DFT results

Compound, Case, Theory, Remark, Result
reaction Al(N(CH3)2)2(Cp)* → Al(N(CH3)2)2* + (Cp)* on Al-terminated RuAl(100), -, rev-vdW-DF2, this method puts whole depositions too far uphill, ΔE_rxn (species adsorbed separately) 0.14 eV
"H-covered pseudomorphic Si0.5Ge0.5(001)-2×1 with the in-plane lattice of Si, film strain −2.0%", "reaction H* + H* → H2(g) (recombinative desorption) at the two atoms of one dimer (Ge-H and Ge-H), in-plane supercell area 2.36 nm²", HSE06-D3(BJ)//r²SCAN+rVV10 with a ωB97M-V cluster correction, r2SCAN+rVV10 missed its lab check on barriers; a higher saddle may lie on the way; one random arrangement of the alloy; other bonds change too; the surface rearranged as it relaxed, E_a 2.50 eV; activation energy of the reverse reaction starting from the adsorbed products 1.07 eV
[AsO2(HO2)2(OH)]²⁻ dianion in the aqueous phase, "trigonal bipyramidal, singlet, ligand bound by 2 O, protonated at O ×2; ligand, in any protonation state: peroxide", ωB97M-V/SMD//B3LYP-D4 with no outer waters, -, ε_HOMO -9.150 eV; LUMO eigenvalue (state may have diffuse character) 0.963 eV; Gibbs energy of solvation in a continuum solvent -885.4 kJ mol⁻¹; dipole moment in the center-of-mass frame 3.16 D
"silanol-terminated SiO2(101) in the α-cristobalite structure, α_OH = 4.9 OH/nm² (single silanols only)", "reaction O-SiPh(OMe)2* + H2O → O-SiPh(OH)(OMe)* + MeOH (co-reactant's ligand exchange; following O-H* + SiPh(OMe)3 → O-SiPh(OMe)2* + MeOH; the grafted Si is bonded to one O of the surface), in-plane supercell area 1.63 nm²", r²SCAN+rVV10, not checked against measurements, "adsorption energy prior to reaction, negative for binding -0.80 eV; energy of reaction between isolated reactants and isolated products 0.08 eV; energy of the separated products relative to the separated reactants, at the best site found -0.05 eV; E_rxn with the gaseous product still adsorbed, relative to the separated reactants -0.68 eV; energy of desorption of the gaseous product 0.76 eV"